With PBEsol+D3(BJ), we obtain for the GaInO3 II(10-10) surface (11.5 Å thick film) (remark: doubtful: it includes the strain energy of another functional's geometry) a surface formation energy of 1.58 J/m².